Within PBE, InCr5Te8 (C2/m) is found to have a magnetic moment per atom of 0.2 μB/atom.
Within r2SCAN, BeSiN2 (Pca2_1) is found to have a magnetic moment per atom of 0.0 μB/atom.
Cs2HgPdF6 (Fm-3m) was studied in HSE06, where its magnetic moment per atom equals 0.0 μB/atom.
ordered Mg0.5Cd0.5Te (I-42d) was studied in PBE, where its magnetic moment per atom equals 0.0 μB/atom.